Au2Ni4In2BC [I4/mmm]
functional: SevenNet-l3i5 (machine-learned potential)
formation enthalpy: 0.14 eV per atom

monoclinic Fr2Na3Cl5 [C2/m]
functional: r2SCAN+SOC
remark: doubtful: it includes the strain energy of another functional's geometry
formation enthalpy: -2.09 eV per atom

hexagonal LaCu2Ni3 [P6/mmm]
functional: LDA
formation enthalpy: -0.21 eV per atom
experimental value: formation enthalpy -128.3 kJ/mol (298 K)

tetragonal Ag2NiCu [P4/mmm]
functional: PET-OMat-S (machine-learned potential)
formation enthalpy: 0.18 eV per atom

orthorhombic Ta3MoSiP3 [Amm2]
functional: WC
remark: doubtful: it includes the strain energy of another functional's geometry
formation enthalpy: -0.77 eV per atom

hexagonal RuCu3 [P-6m2]
functional: mBEEF
formation enthalpy: 0.18 eV per atom

SnIn2Se4 [R-3m]
functional: r2SCAN
remark: doubtful: it includes the strain energy of another functional's geometry
formation enthalpy: -0.58 eV per atom

orthorhombic Ga3NP2 [C222]
functional: HSE06
formation enthalpy: -0.34 eV per atom

tetragonal AgZn2AlSe4 [I-42m]
functional: LDA
formation enthalpy: -0.56 eV per atom

monoclinic ordered In0.25Al0.75Bi [Cm]
functional: r2SCAN+D4
formation enthalpy: 0.03 eV per atom

tetragonal Fr2MoOBr5 [I4mm]
functional: r2SCAN
formation enthalpy: -1.65 eV per atom

trigonal ordered AlP0.75Sb0.25 [P3m1]
functional: WC
formation enthalpy: -0.42 eV per atom